PBEsol run on polar orthorhombic (Pca21) Hf0.5Zr0.5O2 with Mg on 3.12% of the cation sites and compensating vacancies on 1.56% of the O sites, epitaxially strained to the (111) plane of the polar phase at -2% biaxial strain, in its own lowest-energy orientation, single Zr16Hf15MgO63 SQS (remark: not checked against measurements) finished: total energy relative to the ferroelectric orthorhombic (Pca2_1) film = 0.0 meV per formula unit
LDA run on Ge-doped tetragonal Hf0.5Zr0.5O2 (P42/nmc) with 6.25% of the cation sites substituted, epitaxially strained to the (001) plane of the polar phase at -3% biaxial strain, in its own lowest-energy orientation, single Hf15Zr15Ge2O64 SQS (remark: the same calculation in r2SCAN+rVV10 missed its lab check; the tetragonal cell is distorted, and is tetragonal only on average) finished: total energy relative to the ferroelectric orthorhombic (Pca2_1) film = -37.5 meV per formula unit